Calculated properties

When a (110)-oriented surface of Cs$_{2}$RbGaF$_{6}$ (space group Fm$\bar{3}$m, cubic) (6.5 Å thick film) is calculated with HSE06, the computed direct gap E$_{g}$,dir is 6.797 eV. When a (110)-oriented surface of NbRu$_{2}$Fe (space group P4/mmm, tetragonal) (4.4 Å thick film) is calculated with GGA-PBEsol, the vacuum work function is 4.62 eV. We ran HSEsol on a (10$\bar{1}$0)-oriented surface of dihafnium silicide (space group P$\bar{6}$2m, hexagonal) (12.5 Å thick film) and found that its electronic density of states near the Fermi level (within about 0.2 eV) is 0.480 states/eV per atom. We ran r²SCAN+rVV10 on a neutral arsenic-on-iron antisite in Sr$_{3}$Cu$_{2}$Fe$_{2}$As$_{4}$ (space group P$\bar{3}$m1, trigonal) (33-atom cell, μ$_{i}$ = μ$_{i}$(pure element)) (remark: doubtful: it includes the strain energy of another functional's geometry) and found that its E$_{form}$ is 0.73 eV. We ran HSE06 on a (100)-oriented surface of MgLaAgSi$_{2}$ (space group I$\bar{4}$m2, tetragonal) (8.5 Å thick film) and found that its computed VBM–CBM gap is 0.00 eV. We ran HSE06 on a (100)-oriented surface of AuAg$_{8}$ (space group I4/mmm, tetragonal) (8.6 Å thick film) and found that its electronic density of states near the Fermi level (within about 0.2 eV) is 0.275 states/eV per atom. We ran BEEF-vdW on a (110)-oriented surface of Au$_{3}$Cu$_{2}$ (space group I4/mmm, tetragonal) (8.0 Å thick film) and found that its electronic density of states near the Fermi level (within about 0.2 eV) is 0.289 states/eV per atom. When neutral interstitial hydrogen in Ta$_{5}$TiC$_{5}$Si (space group Cm, monoclinic) (36-atom cell, μ$_{i}$ = μ$_{i}$(pure element)) is calculated with r²SCAN+SOC (remark: doubtful: it includes the strain energy of another functional's geometry), the E$_{form}$ is 0.42 eV. We ran PBEsol+D3(BJ) on a (0001)-oriented surface of Mg$_{4}$Zn$_{3}$ (space group P6$_{3}$/m, hexagonal) (9.2 Å thick film) and found that its electronic density of states near the Fermi level (within about 0.2 eV) is 0.357 states/eV per atom. We ran HSE03 on a 2D sheet of Hf$_{4}$ZrSe$_{8}$Te$_{2}$ (space group Cm, monoclinic) (1-layer-thick film) (remark: doubtful: this k-mesh is coarse for a metal) and found that its ionisation energy is 5.28 eV. When a (010)-oriented surface of Mg$_{2}$ZnO$_{3}$ (space group Cmmm, orthorhombic) (19.1 Å thick film) is calculated with LDA (remark: doubtful: it includes the strain energy of another functional's geometry), the γ$_{surf}$ is 1.09 J/m2. We ran GGA-PBEsol on Nb$_{4}$NiAs (space group P4/mcc, tetragonal) and found that its minimum optical phonon frequency ω$_{min}$ at the Γ point (imaginary modes negative) is 113.7 cm-1. We ran HSE06 on As substituting for Si (site 2 of 3) in WGeSi (space group Fmm2) (1 in 12) and found that its substitution energy E$_{sub}$ is 1.01 eV. When Lu$_{2}$Cu$_{2}$SrPbSe$_{6}$ (space group Amm2, orthorhombic) is calculated with r²SCAN, the E$_{f}$ is -1.45 eV atom⁻¹. We ran r²SCAN on Al substituting for Au in Y7Au2Te2 (space group Imm2) (1 in 6) and found that its cell parameter a is 4.116 Å, its length of lattice vector b is 15.52 Å, its length of lattice vector c is 9.746 Å, its average of the 7 shortest interatomic distances from the doping site is 3.094 Å and its relative change in mean atomic volume is 0.246 %. When a (11$\bar{2}$0)-oriented surface of palladium monotelluride (space group R3m, rhombohedral) (22.1 Å thick film) is calculated with r²SCAN+rVV10 (remark: doubtful: it includes the strain energy of another functional's geometry), the γ$_{surf}$ is 0.66 J/m2.